Computed values

We ran LAK + Boltzmann transport with a constant mean free path on ε-titanium hydride (r2SCAN structure) (remark: not checked against measurements) and found that its relative resistivity change in a transverse magnetic field (orbital effect, averaged over three axes, B times mean free path of 100 T nm) is 1.3 %, its relative resistivity change in a transverse magnetic field (orbital effect, averaged over three axes, B times mean free path of 1000 T nm) is 60 %, its relative resistivity change from orbital motion in a longitudinal magnetic field, averaged over three axes at Bℓ = 100 T nm is 0.68 % and its relative resistivity change from orbital motion in a longitudinal magnetic field, averaged over three axes at Bℓ = 1000 T nm is 21 %.
When AsNiSe (P2₁3) (r2SCAN structure) is calculated with LAK + Boltzmann transport with a constant mean free path (remark: not checked against measurements), the relative resistivity change in a transverse magnetic field (orbital effect, averaged over three axes, B times mean free path of 100 T nm) is 1.0 %, the relative resistivity change in a transverse magnetic field (orbital effect, averaged over three axes, B times mean free path of 1000 T nm) is 39 %, the relative resistivity change from orbital motion in a longitudinal magnetic field, averaged over three axes at Bℓ = 100 T nm is 0.61 % and the relative resistivity change from orbital motion in a longitudinal magnetic field, averaged over three axes at Bℓ = 1000 T nm is 24 %.